Computed values

cyclo[C(C(C)(CH₂))CH(O)CHC(C)CHCH]* + O* → cyclo[C(C(C)(CH₂))CH(O)CC(C)CHCH]* + OH* on Ru(0001) was studied in rev-vdW-DF2, where its C-H distance in the transition state (breaking bond) equals 2.01 Å, its H-O distance in the transition state (forming bond) equals 1.01 Å, its magnitude of the transition state's imaginary frequency (rigid slab) equals 236 cm-1, its net Bader charge on the adsorbate in the transition state equals -2.46 e and its zero-point correction to the forward barrier equals -0.11 eV.